DFT results

Zr₂Se₂S in C2/m was studied in DFT (r2SCAN), where its abs. cross section per particle volume (small sphere in water, 400–700 nm) equals 21 μm²/μm³ and its abs. cross section per particle volume (small sphere in water, 700–1350 nm) equals 14 μm²/μm³.

Within DFT (r2SCAN), TiV₈Mo₃ in P3m1 is found to have an unscreened Drude plasma energy of 3.13 eV, a smallest principal value of unscreened ħω_p of 2.04 eV, an energy of the lowest plasmon mode of 10.18 eV, a percentage of solar radiation absorbed by an opaque slab of 37 %, a luminous transmittance of a 10 nm thick film of 12 % and a width of the photon-energy range with hyperbolic dispersion of 0.00 eV.